Computed values

When ZrTiO4 (#4) is calculated with PBEsol, the lattice constant a is 4.954 Å, the lattice constant b is 5.055 Å, the lattice constant c is 5.124 Å, the density is 5.325 g/cm³, the mean distance to the nearest neighbour is 1.984 Å and the β of the conventional cell is 99.29 °. Experimentally, ZrTiO4 (orthorhombic, Pbcn) has a density of 5.15 g/cm³ (theoretical density from unit cell).
We ran PBE on an isolated sheet of Bi2Te2S and found that its lattice constant a is 4.286 Å and its height between the outermost atoms is 7.095 Å.
When the (010) surface plane of orthorhombic AgInS2 (t_film = 12.3 Å) is calculated with LDA, the electron affinity is 5.04 eV.
When TaSi5C6 (P3m1) is calculated with r2SCAN, the density of states within about 0.4 eV of the Fermi level is 0.156 states/eV per atom.
We ran r2SCAN on InCuGa2O4 (#187) and found that its computed gap between filled and empty levels is 0.089 eV.
When YTiO3 (#161) is calculated with SevenNet-l3i5 (machine-learned potential), the shear modulus (Hill average) is 49.23 GPa, the Young's modulus (Hill average) is 132.3 GPa, the highest zone-centre vibration of the computed cell is 486.1 cm⁻¹, the energy of mixing from Y2O3 and Ti2O3 in the R-3c structure is 35.07 meV/atom, the Poisson's ratio (Hill average) is 0.344 and the longitudinal speed of sound in a polycrystal is 6.418 km/s.
When the (010) surface of TiCoSi (Pnma) (7.3 Å film) is calculated with LDA, the density of states within about 0.2 eV of the Fermi level is 0.952 states/eV per atom.
We ran PBE on the (110) surface plane of Li2ClBr (#123) (t_film = 21.4 Å) and found that its mean distance to the nearest neighbour is 2.593 Å, its distance between the film's outermost nuclei is 19.13 Å and its shortest distance between two atoms is 2.423 Å.